{"compound": "Ge4Si3C", "space_group": "Pm", "system": "-2.4% biaxial strain in the (100) plane", "method": "HSE", "density of states within about 0.2 eV of the Fermi energy [states/eV per atom]": 0.068, "strain energy per atom [meV atom⁻¹]": 15.26, "mean biaxial stress (tension positive) [GPa]": -5.696}
{"compound": "rhombohedral lead telluride (Pb₂Te₃)", "space_group": "R-3m, rhombohedral", "method": "HSE", "density of states within about 0.2 eV of the Fermi energy [states/eV per atom]": 0.708}